Calculated properties

Cu₃LiS₇Si₂Zn (Cc, no. 9); r²SCAN; bulk elastic modulus: 72 GPa
Ni₂TiY (Amm2, no. 38), non-spin-polarized; r²SCAN; formation energy per atom: -0.25 eV/atom
O₂Ru (I4₁/amd, no. 141); r²SCAN; modulus of rigidity: 66 GPa; E-modulus: 178 GPa
HgMgS₂ (R3̄m, no. 166), (011̄2) facet; r²SCAN; surface energy σ: 0.24 J/m²